Calculations on a surface Ti atom (bonded to 9 Ti, and to N and C of the adsorbate; 0.3 Å above the adsorbate-free surface's top heavy atom) beside reacted SiMe3(NMe2) (split into C5H14NSi (on Ti) and H (on Ti)) on bare Ti(0001) (coverage 0.84 per nm²) with RPBE ΔSCF on r2SCAN+rVV10 geometries (remark: its lab check passed, but had no case like this; other products may be lower) yield a Ti 2p3/2 BE (vs. EF, one-point calibration to experiment) of 453.86 eV and a Ti 2p3/2 binding energy shift relative to the substrate peak of 0.13 eV.